{"formula": "reaction Al(iPr-amd)I* → AlI* + iPr-amd* on Al-terminated NiAl(100)", "case": "iPr-amd: N,N'-diisopropylacetamidinate", "xc": "harmonic transition-state theory on r2SCAN+rVV10//rev-vdW-DF2", "remark": "the same calculation in rev-vdW-DF2 missed its lab check on barriers; DFT didn't follow the whole path", "log10 of the forward rate constant in s⁻¹ (200 °C)": 1.5, "log10 of the forward rate constant in s⁻¹ (300 °C)": 3.5, "log10 of the forward rate constant in s⁻¹ (400 °C)": 4.9, "log10 of the backward rate constant in s⁻¹ (300 °C, per site at unit coverages)": -1.1}
{"formula": "baddeleyite-type hafnium oxide", "case": "Ba incorporated on the Hf sublattice neighboring an O vacancy (BaHf–VO), charge +1, spin 1/2, on the O site with 3 Hf at a mean 2.08 Å, about C1 symmetry, nucleus: O with 3 Hf at 2.05 to 2.18 Å and 1 O at 2.31 Å, 2.31 Å from the atom with the most spin", "xc": "DD-PBE0 on HSE06 geometries", "remark": "this charge is never the stable one", "isotropic ¹⁷O hyperfine coupling a [MHz]": -38.4, "axial ¹⁷O hyperfine coupling b (A∥ = a + 2b) [MHz]": -39.4, "quadrupole coupling eQVzz/h of ¹⁷O [MHz]": -3.38, "net spin on the atom (in its Voronoi cell) [electrons]": 0.237}
{"formula": "free-standing (001) slab of monoclinic (P21/c) Hf0.5Zr0.5O2 with 6 cation layers", "case": "Hf and Zr in alternate planes, 2×1 cell, bare, doped with 1 Y for Hf and 1 interstitial H per 53 Å² cell, dopants in the middle layers", "xc": "r2SCAN+rVV10", "remark": "not checked against measurements", "solution energy (taking up bixbyite Y2O3 and H2O and giving off monoclinic HfO2) [eV per Y]": -0.035}
{"formula": "the reaction Zr(C2H5)CpCl2* → ZrCpCl2* + C2H5* on Al-terminated D023-ZrAl3(110)", "xc": "rev-vdW-DF2", "remark": "this method missed its lab check; a bond is so stretched that an adsorbate may be little more than its pieces", "activation barrier from the adsorbed reactant [eV]": 0.02}
{"formula": "clean aluminum (111) surface", "case": "ordered monolayer of the thiol C8H18S (R-SH → RS* + ½ H2, R = octyl), 3.63 molecules/nm², 1 per cell", "xc": "BEEF-vdW on rev-vdW-DF2 geometries", "remark": "this kind of calculation missed its lab check; such changes were mostly too negative; a thicker slab binds a little more weakly", "change in work function on coating [eV]": -0.79}
{"formula": "La on Al's site in a stack of amorphous Al2O3 between TiN(001) electrodes with 5.2 more O per nm²", "case": "6.3 Å from the electrode's outer plane at interface 1, in the amorphous Al2O3, at a site bonded to 6 O, 8.6×10¹³ per cm²", "xc": "r²SCAN", "remark": "one site in one model; includes a wider rearrangement of the stack; not checked against measurements", "formation energy at the electrode's Fermi level (against double hcp La and fcc Al) [eV]": 1.88}
{"formula": "reaction Hf(MeCp)2N* → Hf(MeCp)2* + N* on Hf/N-terminated HfN(100)", "xc": "harmonic transition-state theory on optB88-vdW//rev-vdW-DF2", "remark": "the same calculation in rev-vdW-DF2 missed its lab check on barriers; an adsorbate's ring lies on the surface, and has nearly left its metal; the barrier may be far too high, as the path may not begin at the reactant's lowest pose", "log10 of the forward rate constant in s⁻¹ (200 °C)": -17.4, "log10 of the forward rate constant in s⁻¹ (300 °C)": -12.2, "log10 of the forward rate constant in s⁻¹ (400 °C)": -8.6}
{"formula": "bare Ag(111)", "case": "ordered monolayer of the thiol C11H25NS (R-SH → RS* + ½ H2, R = 11-aminoundecyl), 3.97 molecules per nm², 2 per cell", "xc": "rev-vdW-DF2", "remark": "not checked against measurements; without the metal adatoms that real thiolates bind", "reaction energy per molecule (from the uncoated surface and the gas, negative if favourable) [eV]": -1.66, "reaction energy per area (from the uncoated surface and the gas, negative if favourable) [eV/nm²]": -6.6}
{"formula": "clean InSb(110)", "case": "neutral Ge atom on In's site, 1.80 nm² cell", "xc": "r2SCAN+rVV10", "remark": "this method missed its lab check", "segregation energy from the sixth atomic layer to the top atomic layer (negative if favourable) [eV]": -0.37, "segregation energy from the sixth atomic layer to the second atomic layer (negative if favourable) [eV]": -0.12, "segregation energy from the sixth atomic layer to the third atomic layer (negative if favourable) [eV]": -0.08, "segregation energy from the sixth atomic layer to the fourth atomic layer (negative if favourable) [eV]": 0.00}
{"formula": "first transition state for cleavage of the Si–Ge bond in the SiGe cluster model Si(OH)2F-GeH3 by OH⁻ in aqueous solution", "case": "3 further explicit waters, etchant at 1 mol/L, associative path; at this point: Si-O forms", "xc": "ωB97M-V/SMD//B3LYP-D4", "Si-Ge Wiberg bond order (bond to the leaving group)": 0.89, "intrinsic atomic orbital charge on the central Si [e]": 1.60, "intrinsic atomic orbital charge on the leaving Ge [e]": 0.13, "Si-O Wiberg bond order (forming bond)": 0.15}
{"formula": "an O vacancy with added 2 H near the interface of monoclinic HfO2(001) on amorphous SiO2", "case": "2.0 Å into the amorphous SiO2 from interface 1", "xc": "r²SCAN", "remark": "one site in one model; not checked against measurements", "binding energy (positive if bound) relative to 2 free H atoms (charge +2 before and after) [eV]": 4.87, "binding energy (positive if bound) relative to 2 free H atoms (Fermi level at mid-gap of monoclinic HfO2) [eV]": 4.87}
{"formula": "indium phosphide", "sg": "#216", "case": "Be_In at the P-core Lomer edge dislocation, Burgers vector 1/2⟨110⟩, line along ⟨110⟩, glide plane (001), core structure: 5/7 ring, one defect per 16.7 Å of line", "xc": "dielectric-dependent r2SCAN hybrid on r2SCAN geometries", "remark": "the same calculation in r2SCAN missed its lab check in Si; includes the potential of a charged line, which depends on the cell; the crystal between the cell's cores is strongly sheared", "binding energy to the dislocation (positive if they attract, charge -1) [eV]": 0.91}
{"formula": "the aqueous cleavage of the Si-O bond of Si(OSiH3)2F-OSiH3 (a cluster model of SiO2) by F⁻", "case": "3 further explicit waters, etchant at 1 mol/L, associative path", "xc": "ωB97M-V/C-PCM//B3LYP-D4", "remark": "this method missed its lab check; no saddle was found, so a constrained structure stands in for it", "Gibbs energy of the second transition state relative to the separated reactants (Si-O breaks, 25 °C) [kJ/mol]": 74.7}
{"formula": "a-SiO2, 1.4 free OH per square nanometre", "case": "reaction Si* + 2 BF3(g) → [2 B in Si's place, with 2 F adsorbed]* + SiF4(g) at a top Si atom (originally bonded to 4 O), 1.45 nm² surface cell", "xc": "rev-vdW-DF2//r2SCAN+rVV10", "remark": "not checked against measurements; a state may be metastable; one patch of a glass that a learned potential made; the site is in a strained three-membered ring; the surface is metastable, as it has a lower form", "reaction energy of the conversion [eV]": -2.26}
{"formula": "oxygen interstitial near the heterointerface of an amorphous HfO2 film on amorphous InGaZnO4", "case": "in a-InGaZnO4, 5.9 Å from interface 2, bonded to 1 In, 1 O and 1 Zn for q = 0, to 1 Ga, 1 In and 1 Zn for q = -2", "xc": "r²SCAN", "remark": "one site in one model; the glass itself may hold the carrier; its depth differs with its charge; the same calculation in HSE06 missed its lab check", "transition level above valence band of amorphous InGaZnO4 (0/-2) [eV]": 0.92}
{"formula": "monoclinic ZrO2", "sg": "P21/c", "case": "Cl on O's site next to Ta on Zr's site, charge 0, spin 1, on the O site with 3 Zr at a mean 2.09 Å, about C1 symmetry", "xc": "r2SCAN on HSE06 geometries", "net spin on all the Cl atoms [electrons]": 0.06, "net spin on all the O atoms [electrons]": 0.49, "net spin on all the Ta atoms [electrons]": 1.13, "net spin on all the Zr atoms [electrons]": 0.32}